DFT results

With r²SCAN, we obtain for the 121Sb Mössbauer spectrum of Mg2SbS (R-3m) a Sb isomer shift relative to InSb of -0.43 mm/s, a quadrupolar coupling constant at the Sb nucleus of 9.80 mm/s, a Sb-site Vzz of -22.3 ×10²¹ V/m² and a ηQ(Sb) of 0.00.
Calculations on 121Sb Mössbauer spectroscopy of RhSbO4 (Pnc2, #30) with r²SCAN yield a Sb isomer shift relative to InSb of 6.76 mm/s, a quadrupolar coupling constant at the Sb nucleus of 4.04 mm/s, a Sb-site Vzz of -9.21 ×10²¹ V/m² and a ηQ(Sb) of 0.26.
With r²SCAN, we obtain for 121Sb Mössbauer spectroscopy of HfNi2ZnSb2 (I-42d, #122) a Sb isomer shift relative to InSb of 2.21 mm/s, a quadrupolar coupling constant at the Sb nucleus of 5.87 mm/s, a Sb-site Vzz of -13.4 ×10²¹ V/m² and a ηQ(Sb) of 0.83.
Calculations on 121Sb Mössbauer spectroscopy of TiPd9Sb2 (P4/mmm, #123) with r²SCAN yield a Sb isomer shift relative to InSb of 0.84 mm/s, a quadrupolar coupling constant at the Sb nucleus of -0.90 mm/s, a Sb-site Vzz of 2.06 ×10²¹ V/m² and a ηQ(Sb) of 0.00.
With r2SCAN+rVV10, we obtain for the 121Sb Mössbauer spectrum of Ga2SbTe4 (P4/nnc) a Sb isomer shift relative to InSb of -5.90 mm/s, a quadrupolar coupling constant at the Sb nucleus of 9.45 mm/s, a Sb-site Vzz of -21.5 ×10²¹ V/m² and a ηQ(Sb) of 0.00.
With r²SCAN, we obtain for the 121Sb Mössbauer spectrum of Ti5Sb3N (P63/mcm) a Sb isomer shift relative to InSb of 1.73 mm/s, a quadrupolar coupling constant at the Sb nucleus of 7.97 mm/s, a Sb-site Vzz of -18.2 ×10²¹ V/m² and a ηQ(Sb) of 0.86.
Calculations on 121Sb Mössbauer spectroscopy of Fr3LaSb2O6 (P-3m1, #164) with r²SCAN yield a Sb isomer shift relative to InSb of 0.46 mm/s, a quadrupolar coupling constant at the Sb nucleus of 12.53 mm/s, a Sb-site Vzz of -28.6 ×10²¹ V/m² and a ηQ(Sb) of 0.00.
With r²SCAN, we obtain for 121Sb Mössbauer spectroscopy of Ag2TaSbO6 (Fm-3m, #225) a Sb isomer shift relative to InSb of 9.53 mm/s and a quadrupolar coupling constant at the Sb nucleus of 0.00 mm/s.
Calculations on 121Sb Mössbauer spectroscopy of Ca4BiSbI2 (P2/m, #10) with r2SCAN+rVV10 yield a Sb isomer shift relative to InSb of 1.66 mm/s, a quadrupolar coupling constant at the Sb nucleus of -2.13 mm/s, a Sb-site Vzz of 4.86 ×10²¹ V/m² and a ηQ(Sb) of 0.14.
With r²SCAN, we obtain for the 121Sb Mössbauer spectrum of Sc4InSbO (Cmcm) a Sb isomer shift relative to InSb of 1.81 mm/s, a quadrupolar coupling constant at the Sb nucleus of 1.52 mm/s, a Sb-site Vzz of -3.46 ×10²¹ V/m² and a ηQ(Sb) of 0.10.
With r2SCAN+rVV10, we obtain for 121Sb Mössbauer spectroscopy of KZnSbTe3 (P2_1/m, #11) a Sb isomer shift relative to InSb of -6.81 mm/s, a quadrupolar coupling constant at the Sb nucleus of 2.45 mm/s, a Sb-site Vzz of -5.60 ×10²¹ V/m² and a ηQ(Sb) of 0.27.
With r²SCAN, we obtain for the 121Sb Mössbauer spectrum of CuSbF7 (Imma) a Sb isomer shift relative to InSb of 9.73 mm/s, a quadrupolar coupling constant at the Sb nucleus of 5.51 mm/s, a Sb-site Vzz of -12.6 ×10²¹ V/m² and a ηQ(Sb) of 0.27.
With r²SCAN, we obtain for the 121Sb Mössbauer spectrum of CrSbSe (P21/c) a Sb isomer shift relative to InSb of -0.96 mm/s, a quadrupolar coupling constant at the Sb nucleus of -23.63 mm/s, a Sb-site Vzz of 53.9 ×10²¹ V/m² and a ηQ(Sb) of 0.15.
With r²SCAN, we obtain for 121Sb Mössbauer spectroscopy of Ni9AlSb2 (P4/mmm, #123) a Sb isomer shift relative to InSb of 2.89 mm/s, a quadrupolar coupling constant at the Sb nucleus of -1.05 mm/s, a Sb-site Vzz of 2.40 ×10²¹ V/m² and a ηQ(Sb) of 0.00.
Calculations on 121Sb Mössbauer spectroscopy of BaRh2Sb (R-3m, #166) with r2SCAN+rVV10 yield a Sb isomer shift relative to InSb of 2.44 mm/s, a quadrupolar coupling constant at the Sb nucleus of -3.69 mm/s, a Sb-site Vzz of 8.41 ×10²¹ V/m² and a ηQ(Sb) of 0.00.
With r²SCAN, we obtain for the 121Sb Mössbauer spectrum of TiMnSb (Pnma) a Sb isomer shift relative to InSb of 2.32 mm/s, a quadrupolar coupling constant at the Sb nucleus of -2.93 mm/s, a Sb-site Vzz of 6.68 ×10²¹ V/m² and a ηQ(Sb) of 0.27.
With r²SCAN, we obtain for 121Sb Mössbauer spectroscopy of MgZrSb (I4/mmm, #139) a Sb isomer shift relative to InSb of 1.53 mm/s, a quadrupolar coupling constant at the Sb nucleus of 3.97 mm/s, a Sb-site Vzz of -9.05 ×10²¹ V/m² and a ηQ(Sb) of 0.00.
Calculations on the 121Sb Mössbauer spectrum of YGa2Sb (P4/mmm) with r²SCAN yield a Sb isomer shift relative to InSb of -0.66 mm/s, a quadrupolar coupling constant at the Sb nucleus of -5.54 mm/s, a Sb-site Vzz of 12.6 ×10²¹ V/m² and a ηQ(Sb) of 0.00.
With r²SCAN, we obtain for 121Sb Mössbauer spectroscopy of Pd2AuSb (P4/mmm, #123) a Sb isomer shift relative to InSb of -1.91 mm/s, a quadrupolar coupling constant at the Sb nucleus of -0.79 mm/s, a Sb-site Vzz of 1.79 ×10²¹ V/m² and a ηQ(Sb) of 0.00.
With r²SCAN, we obtain for 121Sb Mössbauer spectroscopy of Fe4Pd15Sb (P4/mmm, #123) a Sb isomer shift relative to InSb of 0.62 mm/s, a quadrupolar coupling constant at the Sb nucleus of -1.28 mm/s, a Sb-site Vzz of 2.92 ×10²¹ V/m² and a ηQ(Sb) of 0.00.
With r²SCAN, we obtain for 121Sb Mössbauer spectroscopy of MnTi2SbO8 (Cmmm, #65) a Sb isomer shift relative to InSb of 8.02 mm/s, a quadrupolar coupling constant at the Sb nucleus of 2.69 mm/s, a Sb-site Vzz of -6.14 ×10²¹ V/m² and a ηQ(Sb) of 0.31.
Calculations on 121Sb Mössbauer spectroscopy of VSb(PO4)2 (P2_1/m, #11) with r²SCAN yield a Sb isomer shift relative to InSb of -8.25 mm/s, a quadrupolar coupling constant at the Sb nucleus of 11.92 mm/s, a Sb-site Vzz of -27.2 ×10²¹ V/m² and a ηQ(Sb) of 0.28.
Calculations on 121Sb Mössbauer spectroscopy of Ti4Ru7Sb6 (Im-3m, #229) with r²SCAN yield a Sb isomer shift relative to InSb of 2.63 mm/s, a quadrupolar coupling constant at the Sb nucleus of 0.09 mm/s, a Sb-site Vzz of -0.20 ×10²¹ V/m² and a ηQ(Sb) of 0.00.
Calculations on the 121Sb Mössbauer spectrum of MgSbS2Cl (C2/m) with r2SCAN+rVV10 yield a Sb isomer shift relative to InSb of -6.40 mm/s, a quadrupolar coupling constant at the Sb nucleus of 9.64 mm/s, a Sb-site Vzz of -22.0 ×10²¹ V/m² and a ηQ(Sb) of 0.09.
Calculations on 121Sb Mössbauer spectroscopy of Sc7Sb (Fm-3m, #225) with r²SCAN yield a Sb isomer shift relative to InSb of 1.67 mm/s and a quadrupolar coupling constant at the Sb nucleus of 0.00 mm/s.
With r²SCAN, we obtain for 121Sb Mössbauer spectroscopy of PdSbO4 (I4_1md, #109) a Sb isomer shift relative to InSb of 7.38 mm/s, a quadrupolar coupling constant at the Sb nucleus of -2.94 mm/s, a Sb-site Vzz of 6.70 ×10²¹ V/m² and a ηQ(Sb) of 0.83.
Calculations on 121Sb Mössbauer spectroscopy of K2ZnSbH (P2_1/m, #11) with r2SCAN+rVV10 yield a Sb isomer shift relative to InSb of 1.14 mm/s, a quadrupolar coupling constant at the Sb nucleus of -4.91 mm/s, a Sb-site Vzz of 11.2 ×10²¹ V/m² and a ηQ(Sb) of 0.41.
With r²SCAN, we obtain for 121Sb Mössbauer spectroscopy of Cr2PaSbO8 (I-4m2, #119) a Sb isomer shift relative to InSb of -11.10 mm/s, a quadrupolar coupling constant at the Sb nucleus of -2.00 mm/s, a Sb-site Vzz of 4.56 ×10²¹ V/m² and a ηQ(Sb) of 0.00.
Calculations on the 121Sb Mössbauer spectrum of SbKrF7 (P21/c) with r2SCAN+rVV10 yield a Sb isomer shift relative to InSb of 9.73 mm/s, a quadrupolar coupling constant at the Sb nucleus of -4.53 mm/s, a Sb-site Vzz of 10.3 ×10²¹ V/m² and a ηQ(Sb) of 0.11.
Calculations on the 121Sb Mössbauer spectrum of Sb(SH)S (Pnma) with r2SCAN+rVV10 yield a Sb isomer shift relative to InSb of -6.38 mm/s, a quadrupolar coupling constant at the Sb nucleus of 10.40 mm/s, a Sb-site Vzz of -23.7 ×10²¹ V/m² and a ηQ(Sb) of 0.05.
Calculations on 121Sb Mössbauer spectroscopy of Sc5Ni2Sb (I4/mcm, #140) with r²SCAN yield a Sb isomer shift relative to InSb of 1.83 mm/s, a quadrupolar coupling constant at the Sb nucleus of -0.50 mm/s, a Sb-site Vzz of 1.15 ×10²¹ V/m² and a ηQ(Sb) of 0.00.
Calculations on 121Sb Mössbauer spectroscopy of Sb2TeSe5 (Cmcm, #63) with r2SCAN+rVV10 yield a Sb isomer shift relative to InSb of -6.04 mm/s, a quadrupolar coupling constant at the Sb nucleus of 2.64 mm/s, a Sb-site Vzz of -6.03 ×10²¹ V/m² and a ηQ(Sb) of 0.01.